First-principles data

1. intermetallic TaNbMo2 (space group No. 47): PET-OMat-S (machine-learned potential) volume per atom 17 Å^3/atom
2. magnesium thallium carbide MgTl2C2 (space group No. 164): LDA (remark: doubtful: it includes the strain energy of another functional's geometry) formation enthalpy 1.3 eV per atom
3. SnGeGaSb3Te8 (space group No. 6): r2SCAN crystal density 6.278 g/cc, ⟨dNN⟩ 2.902 Å, a-axis lattice constant 7.248 Å, cell parameter along the b axis 4.189 Å, cell parameter along the c axis 14.55 Å, β (conventional cell) 99.56 deg
4. magnesium cadmium zinc oxide Mg3CdZn2O6 (space group No. 6): SevenNet-0 (machine-learned potential) arithmetic mean of the Voigt and Reuss shear moduli 38.55 GPa, aggregate Young's modulus Y (VRH) 103.8 GPa, Voigt-Reuss-Hill Poisson ratio ν_VRH 0.347, longitudinal sound speed in the polycrystalline material 6.140 km/s, transverse acoustic velocity vT in polycrystalline form 2.972 km/s, θD from elastic constants 422.2 K
5. ruthenium cobalt nickel silicide RuCo2NiSi8 (space group No. 12), +1% biaxial strain in the (010) plane, other dimensions held: PBE (remark: doubtful: the average over energy may be far from the value at the Fermi level itself, and can even change the other way) near-Fermi-level density of states (DOS, window half-width ≈ 0.4 eV) 0.387 states/eV per atom
6. cubic SrTiO3, +2% uniaxial strain along [110], other dimensions held: PBEsol E_strain 4.491 meV/atom, uniaxial stress σ (positive in tension) 6.407 GPa
7. CaZn2NSb (space group No. 47), at 3 GPa: revTPSS near-Fermi-level density of states (DOS, window half-width ≈ 0.2 eV) 0.276 states/eV per atom
8. Sr7CaSn8O24 (space group Pm-3m): PBE crystal density 5.958 g/cc, ⟨dNN⟩ 2.222 Å, a-axis lattice constant 8.212 Å, mean bond length between the Sn site and its 6 nearest neighbours 2.053 Å
9. indium gallium yttrium nitride In2GaYN4 (space group No. 6), -1% uniaxial strain along [001]: r2SCAN volume per atom 15 Å^3/atom
10. indium gallium aluminum nitride In2GaAlN4 (space group No. 6): r2SCAN hole eff. mass (directional harmonic avg.) 0.413 m₀
11. gold nickel oxide AuNiO2 (space group No. 194): PBEsol a-axis lattice constant 2.924 Å, cell parameter along the c axis 12.05 Å, crystal density 10.71 g/cc, ⟨dNN⟩ 1.970 Å, shortest Au–neighbor distance in the first coordination shell 2.047 Å, maximum first-shell bond length around gold 2.047 Å
12. AgHF2 (space group No. 166): RPBE bulk modulus K 29 GPa
13. lead zinc telluride PbZn4Te5 (space group No. 160): AM05 (remark: doubtful: it includes the strain energy of another functional's geometry) formation enthalpy -0.3 eV per atom
14. WSe2, sheet, on the lattice of PtSe2: PBEsol work function Φ 4.9 eV
15. CuPt-ordered GaAlAs2 (space group No. 160), -4.5% uniaxial strain along [0001]: PBEsol mean transverse normal strain 1.033 %
16. intermetallic YAu2Tl (space group No. 225), at 1 GPa: LDA volume per atom 20 Å^3/atom